| Compound | Symmetry | Case | Functional | Remark | Result | experimental value |
|---|---|---|---|---|---|---|
| ordered Al0.75Ga0.25P | #215 | +0.8% (111) biaxial strain | PBEsol | - | hole effective mass m_h* harmonically averaged over directions 0.305 mₑ | - |
| zinc-blende GaN | #216 | under uniaxial strain of +2.25% in the [001] direction | LDA | - | hole effective mass m_h* harmonically averaged over directions 0.330 mₑ | unstrained GaN (wurtzite, P63mc): hole mass = 0.8 m_e (approximate) |
| LiAgTaNbO6 | R3 | -1% uniaxial strain along [1-100] | PBE | doubtful | hole effective mass m_h* harmonically averaged over directions 1.901 mₑ | - |
| 4H-SiC | #186 | +0.8% (11-20) biaxial strain | PBE | - | hole effective mass m_h* harmonically averaged over directions 0.725 mₑ | unstrained SiC (4H, P63mc): hole mass = 1 m_e (density-of-states) |
| KNaBi2Hf4O12 | Pmm2 | -1% biaxial strain in the (100) plane | PBEsol | - | hole effective mass m_h* harmonically averaged over directions 1.732 mₑ; mean biaxial stress (tension positive) -2.726 GPa | - |
| Lu4AlNbO10 | Cc | +3% biaxial strain in the (001) plane | r²SCAN+D3(BJ) | - | hole effective mass m_h* harmonically averaged over directions 3.534 mₑ | - |
| quartz-type GaAsO4 | - | - | PBE | doubtful | hole effective mass m_h* harmonically averaged over directions 6.475 mₑ | - |
| Na3BN2 | #14 | +1.6% (100) biaxial strain | rev-vdW-DF2 | - | hole effective mass m_h* harmonically averaged over directions 3.683 mₑ | - |
| Ga4Al4P7Sb | #6 | - | PBE | - | hole effective mass m_h* harmonically averaged over directions 0.239 mₑ | - |
| Se | P3121 | -2% uniaxial strain along [11-20] | PBE+D3(BJ) | - | hole effective mass m_h* harmonically averaged over directions 0.231 mₑ; energy difference ΔE with respect to the unstrained lattice 0.820 meV/atom; longitudinal stress in uniaxial tension (+) or compression (−) -0.524 GPa | unstrained Se (trigonal, P3121): hole mass = 1.4 m_e (density-of-states) |
| Pb2ZnS2Se | #156 | - | PBE+U | - | hole effective mass m_h* harmonically averaged over directions 0.412 mₑ | - |
| Sr2HfZrO6 | Amm2 | - | PBE | doubtful | hole effective mass m_h* harmonically averaged over directions 1.348 mₑ | - |
| AgBiF4 | #65 | - | PBE | doubtful | hole effective mass m_h* harmonically averaged over directions 3.745 mₑ | - |
| ordered AlP0.5As0.5 | #8 | - | vdW-DF | - | hole effective mass m_h* harmonically averaged over directions 0.313 mₑ | - |
| Li5SbO5 | #12 | uniaxial [001] strain of +3%, laterally clamped | PBE | doubtful | hole effective mass m_h* harmonically averaged over directions 2.232 mₑ | - |
| Ga4TeSe2S | #8 | - | revPBE | - | hole effective mass m_h* harmonically averaged over directions 0.400 mₑ | - |
| ordered Sn0.25Ge0.75O2 | #3 | under uniaxial strain of -1% in the [001] direction | optB88-vdW | doubtful | hole effective mass m_h* harmonically averaged over directions 0.736 mₑ | - |
| Mg2ZnO3 | #156 | - | PBEsol | - | hole effective mass m_h* harmonically averaged over directions 0.988 mₑ | - |
| LaCuOTe | #129 | under +6.75% shear between [110] and [001] | PBE | - | hole effective mass m_h* harmonically averaged over directions 0.463 mₑ; energy difference ΔE with respect to the unstrained lattice 4.299 meV/atom; shear stress component 1.410 GPa | - |
| GeSiO4 | Cc | -0.8% biaxial strain in the (001) plane | PBE | doubtful | hole effective mass m_h* harmonically averaged over directions 4.342 mₑ | - |
| NaSbSeTe | - | two-dimensional (2D) nanosheet, uniaxially strained by +2.4% along a shortest lattice vector | PBEsol | - | hole effective mass m_h* harmonically averaged over directions 0.088 mₑ; energy difference ΔE with respect to the unstrained lattice 2.683 meV/atom; 2D uniaxial stress σ (positive in tension) 1.667 N/m | - |
| Mg4SnSiO8 | #216 | -2.4% biaxial (001) strain at constant perpendicular cell length | PBEsol | doubtful | hole effective mass m_h* harmonically averaged over directions 1.786 mₑ | - |
| hexagonal La2O3 | #164 | - | r2SCAN | doubtful | hole effective mass m_h* harmonically averaged over directions 1.563 mₑ | - |
| CuBiO2 | #71 | -2.25% (010) biaxial strain | r2SCAN | - | hole effective mass m_h* harmonically averaged over directions 1.353 mₑ; energy difference ΔE with respect to the unstrained lattice 10.97 meV/atom; mean biaxial stress (tension positive) -4.589 GPa | - |